{"formula": "wurtz-stannite Cu2FeSiS4", "case": "(010)-oriented surface", "xc": "the study of adsorption in HSE06 (starting from r2SCAN's structures)", "adsorption energy E_ads of H at the HSE06 level [eV]": 1.33}
{"formula": "Nb4N5", "sg": "I4/m", "case": "(001)-oriented surface", "xc": "the study of adsorption in HSE06 (starting from r2SCAN's structures)", "adsorption energy E_ads of H at the HSE06 level [eV]": -0.13}
{"formula": "ε-Fe2N-type W2C", "case": "(11-21)-oriented surface", "xc": "the study of adsorption in HSE06 (starting from r2SCAN's structures)", "adsorption energy E_ads of H at the HSE06 level [eV]": -1.11, "adsorption energy E_ads of Cl at the HSE06 level [eV]": -2.10, "E_ads(H) − E_ads(Cl) (HSE06) [eV]": 0.99}
{"formula": "rhombohedral V2O3", "case": "(01-12)-oriented surface", "xc": "the study of adsorption in HSE06 (starting from r2SCAN's structures)", "adsorption energy E_ads of H at the HSE06 level [eV]": 0.17}
{"formula": "Y2AlVO6", "sg": "P2_1/c", "case": "(21-1)-oriented surface, slab: large", "xc": "the study of adsorption in HSE06 (starting from r2SCAN's structures)", "adsorption energy E_ads of H at the HSE06 level [eV]": -0.19}
{"formula": "Cu4BeSi2S7", "sg": "Cc", "case": "(010) surface, slab: large", "xc": "the study of adsorption in HSE06 (starting from r2SCAN's structures)", "remark": "at this coverage", "adsorption energy E_ads of H at the HSE06 level [eV]": -0.09}
{"formula": "face-centered cubic Pt", "case": "(111)-oriented surface", "xc": "the study of adsorption in HSE06 (starting from r2SCAN's structures)", "adsorption energy E_ads of H at the HSE06 level [eV]": -0.63, "adsorption energy E_ads of CO calculated with the HSE06 hybrid functional [eV]": -1.97, "HSE06 adsorption energy of H relative to that of CO [eV]": 1.33}
{"formula": "Ti3NbC4", "sg": "Pm-3m", "case": "(100) surface", "xc": "the study of adsorption in HSE06 (starting from r2SCAN's structures)", "adsorption energy E_ads of H at the HSE06 level [eV]": -0.35}
{"formula": "rhombohedral MoS2", "case": "(11-20)-oriented surface", "xc": "the study of adsorption in HSE06 (starting from r2SCAN's structures)", "adsorption energy E_ads of H at the HSE06 level [eV]": -0.74}
{"formula": "K2VSbSe2S3", "sg": "Ama2", "case": "(120)-oriented surface", "xc": "the study of adsorption in HSE06 (starting from r2SCAN+rVV10's structures)", "adsorption energy E_ads of H at the HSE06 level [eV]": -0.21}
{"formula": "β-OsP4", "case": "(111)-oriented surface", "xc": "the study of adsorption in HSE06 (starting from r2SCAN's structures)", "adsorption energy E_ads of H at the HSE06 level [eV]": -0.84}
{"formula": "NiP", "sg": "Cmcm", "case": "(110)-oriented surface", "xc": "the study of adsorption in HSE06 (starting from r2SCAN's structures)", "adsorption energy E_ads of H at the HSE06 level [eV]": -0.67, "adsorption energy E_ads of S at the HSE06 level [eV]": -0.31, "E_ads(H) − E_ads(S) (HSE06) [eV]": -0.36}